First-principles data

At the r2SCAN meta-GGA level, BiO₃Zn (P1̄) shows a m_e* (10° from [11̄1̄]) of 1.0 m0, a m_e* (10° from [11̄1]) of 1.5 m0 and a m_e* (6° from [110]) of 4.0 m0.
At the r2SCAN+rVV10 level, C₁₆H₁₂O₂S₂ (P2₁/c) shows an electron mass parallel to the a-axis of 1.2 m0 and a m_e* along b of 37 m0.
According to r2SCAN+rVV10, BrIO₂Sc₂ (C2/m) has an electron effective mass along the c axis of 0.98 m0 and a m_e* along b of 2.3 m0.
At the r2SCAN+rVV10 level, OsBr3Cl (Cc) shows an electron effective mass along the c axis of 3.3 m0 and a m_e* along b of 23 m0.
According to r2SCAN+rVV10, C₃H₈MgN₂O₆ (P2₁2₁2₁) has an electron mass parallel to the a-axis of 2.3 m0 and a m_e* along b of 16 m0.
At the r2SCAN+U level, K₂MoO₆P (Fmm2) shows an electron mass parallel to the a-axis of 4.9 m0, a m_e* along b of 8.7 m0 and an electron effective mass along the c axis of 21 m0.
At the r2SCAN meta-GGA level, Y2MgIrO6 (P21/c) shows a m_e* along b of 4.5 m0 and an electron effective mass along a direction 10° from [001] of 46 m0.
According to r2SCAN meta-GGA, LaO₁₂Sc₄Y₃ (Pm) has a m_e* (9° from [101]) of 1.6 m0, a m_e* along b of 1.8 m0 and a m_e* (12° from [101̄]) of 12 m0.
According to r2SCAN+rVV10, Cl₅Hg₂Li (P1) has a m_e* (25° from [111̄]) of 0.62 m0, a m_e* (8° from [11̄0]) of 0.72 m0 and an electron effective mass along a direction 20° from [001] of 1.0 m0.
At the r2SCAN meta-GGA level, Ra2Ca(BO3)2 (C2/m) shows an electron mass 8° off the ab-plane normal of 0.28 m0 and an electron effective mass perpendicular to that direction of 0.53 m0.
At the r2SCAN+rVV10 level, Ag₂Cl₆CsY (R3) shows an in-plane (ab) electron effective mass of 0.44 m0 and an electron effective mass along the c axis of 0.42 m0.
At the r2SCAN+rVV10 level, InS (P6₃/mmc) shows an in-plane (ab) electron effective mass of 0.21 m0 and an electron effective mass along the c axis of 0.16 m0. Experimentally, InS (orthorhombic, Pnnm) has an electron mass of 0.4 m_e.